Computed values

An F atom (bonded to Ga) of intact adsorbed GaF3 on α-cristobalite SiO2(101) slab with single (Q3) silanols at a coverage of 4.9 nm⁻² (adsorbed at a surface density of 0.61 × 10¹⁴ per cm²) was studied in PBEsol ΔSCF on r2SCAN+rVV10 geometries (remark: not checked against measurements), where its core-level F 1s binding-energy shift (relative to F bonded to Ga in gaseous GaF3) equals -1.91 eV. An F atom (bonded to Hf; accepting an H bond from O; one of 3 alike) of intact adsorbed HfF4 on hydroxylated α-Al2O3(0001) termination with 15.3 μ-OH/nm² (adsorbed at a surface density of 0.73 × 10¹⁴ per cm²) was studied in PBEsol ΔSCF on r2SCAN+rVV10 geometries (remark: not checked against measurements), where its core-level F 1s binding-energy shift (relative to F bonded to Hf in gaseous HfF4) equals -4.35 eV. Within HSE06 ΔSCF on r2SCAN+rVV10 geometries, an F atom (bonded to Cl) of intact adsorbed ClF3 on hydroxylated monoclinic HfO2(-111), with 2.3 terminal OH and 2.3 bridging OH per nm² (coverage 0.76 per nm²) (remark: not checked against measurements; partly dissociated, with a bond stretched by over 18%; at best metastable, as a reacted form is lower; less sure, as electrons probably drifted into a level that the hole pulls down) is found to have a core-level F 1s binding-energy shift (relative to F bonded to Cl in gaseous ClF3, 1.61 Å from its heavy neighbour) of -5.83 eV.